DFT results

| compound | space group | case | theory | result |
|---|---|---|---|---|
| Nb2HfC3 | P4/nmm, #129 | spin-orbit: if heavy | Eliashberg theory (on r2SCAN's linear response, with PBEsol's spin-orbit correction) | isotropic Eliashberg Tc 14.0 K; Tc (anisotropic Eliashberg, r2SCAN, any SOC correction included) 15.0 K; electron-phonon coupling constant 0.99; Allen-Dynes logarithmic average frequency ωln (r2SCAN, any SOC correction included) 22.2 meV; Sommerfeld constant from r2SCAN with any spin-orbit coupling correction included 8.34 mJ/(mol K²); clean-limit London penetration depth 46 nm |
| TiMnO4 | Cmmm, #65 | (100) facet | r2SCAN+U | surface energy σ 1.02 J m-2 |
| GaZn2Ni2 | P-3m1, #164 | spin-orbit: if heavy | r²SCAN | phonon-limited resistivity at 300 K along the most conductive direction (r2SCAN, with any spin-orbit correction) 10.02 uOhm cm; ratio of worst-direction to best-direction resistivity in r2SCAN, after any SOC correction 1.27; phonon contribution to the resistivity at 77 K from Ziman's formula with the r2SCAN functional and any spin-orbit coupling (SOC) correction 1.89 uOhm cm; phonon-limited TCR at 300 K (r2SCAN, including any SOC correction) 0.356 % per K; τ_Drude (300 K, r2SCAN, SOC-corrected where applicable) 10.3 fs; plasma frequency ωp (r²SCAN, with any spin-orbit correction) 6.65 eV |
| Nb7ZrHgAg7O24 | R3, #146 | - | r2SCANh | ΔEf -2.12 eV per atom |